An indium atom occupying a mercury lattice site (InHg) in trigonal Mg₂Cd₃HgTe₆ (magnesium cadmium mercury telluride) (space group P3m1) (1/4 substitution) was studied in BEEF-vdW (remark: doubtful: the moment doesn't fit the electron count, so bands are partly filled on this k-mesh), where its net μ_spin per cell equals 0.556 μ_B and its maximum local spin moment equals 0.098 μ_B.
A molybdenum atom occupying a lead lattice site (MoPb) in rock-salt PbTe (space group Fm3̄m) (1/16 substitution) was studied in optB88-vdW+U (remark: doubtful: the moment doesn't fit the electron count, so bands are partly filled on this k-mesh), where its net μ_spin per cell equals 3.799 μ_B and its maximum local spin moment equals 2.878 μ_B.
A neutral I vacancy in Ca2NI (space group P63/mmc) (32-atom cell) was studied in r²SCAN, where its net μ_spin per cell equals 0.999 μ_B and its maximum local spin moment equals 0.021 μ_B.
A neutral missing oxygen atom (VO) (next to 1 Ir and 2 Sc) in orthorhombic Sc₂IrCrO₈ (scandium iridium chromium oxide) (space group Cmmm) (24 atoms per supercell) was studied in HSE06 (remark: doubtful), where its net μ_spin per cell equals 4 μ_B and its maximum local spin moment equals 2.057 μ_B.
An indium atom occupying a cadmium lattice site (InCd) in tetragonal Mg₂Cd₂ZnTe₅ (magnesium cadmium zinc telluride) (space group I4̄m2) (25% In doping) was studied in r²SCAN+D3(BJ) (remark: doubtful: the moment doesn't fit the electron count, so bands are partly filled on this k-mesh), where its net μ_spin per cell equals 0.750 μ_B and its maximum local spin moment equals 0.186 μ_B.
Within GGA-PBEsol, an antimony atom occupying a tellurium lattice site (SbTe) (site 3 of 4) in trigonal MgCd₅Se₂Te₄ (space group P3m1) (1/12 substitution) (remark: doubtful: the moment doesn't fit the electron count, so bands are partly filled on this k-mesh) is found to have a net μ_spin per cell of 0.555 μ_B and a maximum local spin moment of 0.134 μ_B.
A selenium atom occupying a vanadium lattice site (Se_V) in monoclinic CaV₂O₆ (calcium vanadium oxide) (space group C2/m) (1/6 substitution) was studied in PBEsol+U, where its net μ_spin per cell equals 1 μ_B and its maximum local spin moment equals 0.180 μ_B.
A cobalt atom occupying a manganese lattice site (CoMn) (site 1 of 2) in rhombohedral Mn₄CrSe₈ (manganese chromium selenide) (space group R3̄m) (1/8 substitution) was studied in HSE06, where its net μ_spin per cell equals 32 μ_B and its maximum local spin moment equals 4.448 μ_B.